| compound | case | method | remark | smallest-magnitude principal value of the ²⁷Al hyperfine tensor [MHz] | principal ²⁷Al hyperfine coupling of second-largest magnitude [MHz] | largest-magnitude principal value of the ²⁷Al hyperfine tensor [MHz] |
|---|---|---|---|---|---|---|
| AlN (aluminium nitride) | scandium-vacancy pair (Sc_Al–V_N), charge 0, spin 1/2, about Cs symmetry, nucleus: Al with 3 N at 1.89 to 1.92 Å, 2.99 Å from the atom with the most spin, mean of 2 alike | HSE06 | the isotropic part lacks core polarization | 179 | 181 | 225 |
| theta-aluminum(III) oxide | nitrogen-vacancy pair (N_O–V_Al), charge -1, spin 1/2, on the Al site with 4 O at a mean 1.77 Å and the O site with 3 Al at a mean 1.79 Å, about C1 symmetry, nucleus: Al with 5 O at 1.79 to 2.06 Å, part of the defect, 4.82 Å from the atom with the most spin | HSE06 | this charge is never the stable one; the isotropic part lacks core polarization | -0.09 | -0.10 | 0.35 |